Calculated properties

Calculations on TiRuPtCu (Pmmm) with PBEsol (remark: without LO-TO splitting) yield a highest phonon wavenumber at q = 0 (without LO–TO splitting) of 242 1/cm. With SevenNet-0 (machine-learned potential), we obtain for InGa3NAs3 (Pm) (ε_biax = +1% in the (010) plane) a frequency of the lowest Γ-point optical mode (negative values denote imaginary frequencies) of 41.19 1/cm. With PBEsol, we obtain for ordered Hg0.8Cd0.2Se0.8Te0.2 (Imm2) a G_VRH of 14.05 GPa, a Young's modulus (Voigt–Reuss–Hill average) of 38.48 GPa, a VRH Poisson's ratio of 0.370, a v_L (polycrystal) of 2.997 km s⁻¹, a speed of sound (shear waves, polycrystal) of 1.363 km s⁻¹ and a Debye temperature Θ_D from the average sound velocity of 147.5 K. Calculations on CuIr3 (Cmmm) (uniaxial [100] strain of +1.2%) with PET-OMat-S (machine-learned potential) yield a frequency of the lowest Γ-point optical mode (negative values denote imaginary frequencies) of 42.22 1/cm. Calculations on Ca2IrZn6 (P-3m1) with r2SCAN yield a lattice parameter a of 5.534 Å, a length of lattice vector c of 6.012 Å, a crystallographic density D_x of 6.921 g/cm3 and an average nearest-neighbor distance of 2.688 Å. With PBEsol, we obtain for CaBiAsO6 (P312) a bulk modulus B_0 of 102 GPa. With PBEsol, we obtain for InGa6As5Sb2 (Imm2) an average volume per atom of 25.0 Å³ per atom. Calculations on ordered AlP0.25As0.25Sb0.5 (Amm2) (lattice fixed to that of Ga4PAsSb2) with PBEsol+SOC yield a calculated direct band gap of 0.408 eV. Calculations on delafossite CuAlO2 (R-3m) ((10-10) plane strained biaxially by +3%, remaining dimensions unchanged) with PET-OMat-S+D3(BJ) (machine-learned potential) yield a strain energy of 26.70 meV/atom and an average in-plane stress (tensile positive) of 13.15 GPa. Calculations on OsPdAs (F-43m) with r2SCAN yield an average volume per atom of 15.9 Å³ per atom. With PBEsol, we obtain for Hg7S5SeTe (R3m) a crystallographic density D_x of 9.743 g/cm3, an average nearest-neighbor distance of 2.747 Å, a lattice parameter a of 3.916 Å, a length of lattice vector c of 68.20 Å and a first-shell ⟨d⟩ at the Hg site of 2.765 Å. Calculations on TaMoAu2 (Cmmm) (lattice fixed to that of TaMoIr2) with r2SCAN yield a density of electronic states g(E) within roughly 0.2 eV on either side of the Fermi level of 0.830 states/eV per atom, a mean magnitude of the group velocity on the Fermi surface of 3.842 10⁵ m/s, a Drude ħω_p (rms average over x, y and z) of 5.635 eV and a direction-averaged ρλ of 8.094 10⁻¹⁶ Ω m².